r²SCAN gives an In atom (bonded to 6 O; 3.67 Å from the defect) at interstitial H (charge -1; as H on metal; nearest metals In at 1.8 Å, Ga at 2.2 Å, Zn at 2.3 Å, In at 3.1 Å and In at 3.3 Å) in non-crystalline In–Ga–Zn oxide with [In]:[Ga]:[Zn] = 3:1:2 (remark: such values missed their lab check, which had only other elements; a learned potential made the glass; usually not the lowest form at this charge; the sign means little, as η is near 1) a ¹¹⁵In NMR quadrupolar coupling parameter C_Q of 194 MHz and an EFG asymmetry parameter η of 0.93.
LAK on r2SCAN geometries predicts that an In atom (bonded to 5 O; to 4 O without the defect; 2.89 Å from the defect) at interstitial H (charge -1; as H on metal; nearest metals In at 1.9 Å, In at 2.1 Å, In at 2.9 Å, In at 3.0 Å and Zn at 3.4 Å) in non-crystalline In–Ga–Zn oxide with [In]:[Ga]:[Zn] = 4:1:1 (remark: such values missed their lab check, which had only other elements; a learned potential made the glass; usually not the lowest form at this charge) has a ¹¹⁵In NMR quadrupolar coupling parameter C_Q of -114 MHz.
LAK on r2SCAN geometries gives an In atom (bonded to 5 O; 2.50 Å from the defect) at an O vacancy (charge +2; the missing O was bonded to 4 In; nearest metals In at 2.1 Å, In at 2.2 Å, In at 2.5 Å, In at 2.7 Å and Ga at 3.7 Å) in amorphous In-Ga oxide (In:Ga = 1:1) (remark: such values missed their lab check, which had only other elements; a learned potential made the glass; the sign means little, as η is near 1) a ¹¹⁵In NMR quadrupolar coupling parameter C_Q of 211 MHz.
r²SCAN predicts that an In atom (bonded to 5 O at 2.05 to 2.22 Å) in a-InGaZnO4 obtained at a quenching rate of 3 K ps⁻¹ (pristine structure from quench run 5) (remark: such values missed their lab check, which had only other elements; a learned potential made the glass) has a ¹¹⁵In NMR quadrupolar coupling parameter C_Q of 411 MHz and an EFG asymmetry parameter η of 0.34.
HSE06 on r2SCAN geometries predicts that an In atom (bonded to 4 O and 1 H; to 5 O without the defect; 1.80 Å from the defect) at an O vacancy holding two H (charge 0; as two H on metals; the missing O was bonded to 3 In and 1 Zn; nearest metals In at 2.1 Å, Zn at 2.3 Å, In at 2.5 Å, In at 2.6 Å and Zn at 3.4 Å) in amorphous In-Ga-Zn oxide (In:Ga:Zn = 1:1:2) (remark: such values missed their lab check, which had only other elements; a learned potential made the glass; includes a lasting rearrangement of the glass) has a ¹¹⁵In NMR quadrupolar coupling parameter C_Q of -206 MHz.
r²SCAN predicts that an In atom (bonded to 5 O at 2.06 to 2.20 Å) in non-crystalline In–Ga–Zn oxide with [In]:[Ga]:[Zn] = 4:2:3 (pristine structure from quench run 1) (remark: such values missed their lab check, which had only other elements; a learned potential made the glass) has a ¹¹⁵In NMR quadrupolar coupling parameter C_Q of -204 MHz and an EFG asymmetry parameter η of 0.56.
LAK on r2SCAN geometries predicts that an In atom (bonded to 7 O at 2.12 to 2.52 Å) in non-crystalline In–Ga–Zn oxide with [In]:[Ga]:[Zn] = 2:1:3 (pristine structure from quench run 1) (remark: such values missed their lab check, which had only other elements; a learned potential made the glass) has a ¹¹⁵In NMR quadrupolar coupling parameter C_Q of 183 MHz.
LAK on r2SCAN geometries gives an In atom (bonded to 6 O; 3.39 Å from the defect) at an O vacancy (charge 0; the missing O was bonded to 1 In, 1 Ga and 1 Zn; nearest metals Zn at 1.7 Å, In at 1.8 Å, Ga at 2.4 Å, Zn at 2.9 Å and In at 3.2 Å) in amorphous In-Ga-Zn oxide (In:Ga:Zn = 2:1:2) (remark: such values missed their lab check, which had only other elements; a learned potential made the glass) a ¹¹⁵In NMR quadrupolar coupling parameter C_Q of -190 MHz.
HSE06 on r2SCAN geometries gives an In atom (bonded to 6 O; 2.64 Å from the defect) at interstitial H (charge +1; as a hydroxyl; nearest metals In at 2.6 Å, In at 2.6 Å, Ga at 2.7 Å, In at 3.1 Å and Zn at 3.2 Å) in non-crystalline In–Ga–Zn oxide with [In]:[Ga]:[Zn] = 10:1:1 (remark: such values missed their lab check, which had only other elements; a learned potential made the glass; the sign means little, as η is near 1) a ¹¹⁵In NMR quadrupolar coupling parameter C_Q of 114 MHz.
r²SCAN gives an In atom (bonded to 6 O; 3.88 Å from the defect) at an O vacancy holding one H (charge -1; as H on metal; the missing O was bonded to 3 Ga; nearest metals Ga at 1.8 Å, Ga at 1.9 Å, Ga at 2.2 Å, Ga at 3.3 Å and Ga at 3.9 Å) in amorphous InGaO_x (In/Ga = 1/5) (remark: such values missed their lab check, which had only other elements; a learned potential made the glass; metals trap two of the electrons, and in HSE06 such forms are almost never as stable as charge +1) a ¹¹⁵In NMR quadrupolar coupling parameter C_Q of 138 MHz and an EFG asymmetry parameter η of 0.43.
r²SCAN gives an In atom (bonded to 6 O; 3.73 Å from the defect) at an O vacancy (charge 0; the missing O was bonded to 2 In and 2 Zn; nearest metals In at 1.8 Å, Zn at 2.0 Å, Zn at 2.1 Å, In at 2.4 Å and Zn at 3.2 Å) in non-crystalline In–Ga–Zn oxide with [In]:[Ga]:[Zn] = 3:1:1 (remark: such values missed their lab check, which had only other elements; a learned potential made the glass) a ¹¹⁵In NMR quadrupolar coupling parameter C_Q of -267 MHz and an EFG asymmetry parameter η of 0.48.
HSE06 on r2SCAN geometries predicts that an In atom (bonded to 6 O; 3.38 Å from the defect) at an O vacancy (charge +2; the missing O was bonded to 2 In and 1 Ga; nearest metals Ga at 1.8 Å, In at 2.5 Å, In at 2.6 Å, In at 2.9 Å and In at 3.4 Å) in amorphous In-Ga oxide (In:Ga = 2:1) (remark: such values missed their lab check, which had only other elements; a learned potential made the glass; includes a lasting rearrangement of the glass) has a ¹¹⁵In NMR quadrupolar coupling parameter C_Q of 181 MHz.